Simulation summary

Q: What does r2SCAN meta-GGA give for the (112) surface plane of Cd6FeO8 (cadmium iron oxide) in No. 139?
A: The anion-site hydrogen adsorption energy ΔE_ads is -2.00 eV.

Task: estimate the r2SCAN+U result for the (010) surface of SrV6O11 in Ama2.
Answer: anion-site hydrogen adsorption energy ΔE_ads -0.56 eV

Q: What does r2SCAN+U give for the CoAs2O6(0001) surface in No. 162?
A: The anion-site hydrogen adsorption energy ΔE_ads is 0.13 eV.

Q: What does r2SCAN meta-GGA give for the hexagonal perovskite Nb4Ba5O15(0001) surface?
A: The anion-site hydrogen adsorption energy ΔE_ads is 0.44 eV.

Q: What does r2SCAN+U give for the perovskite VDyO3(121) surface?
A: The anion-site hydrogen adsorption energy ΔE_ads is -0.22 eV.

Task: estimate the r2SCAN+U result for the (100) surface of GaV3O9 in C2/c (on: anion).
Answer: anion-site hydrogen adsorption energy ΔE_ads -0.81 eV

Q: What does r2SCAN+U give for the (011) surface of CoTe2O5 in Pnma (on: anion)?
A: The anion-site hydrogen adsorption energy ΔE_ads is 0.05 eV.

Q: What does r2SCAN+U give for the (010) surface plane of Ba2V3O9 (barium vanadium oxide) in No. 9?
A: The anion-site hydrogen adsorption energy ΔE_ads is -0.62 eV.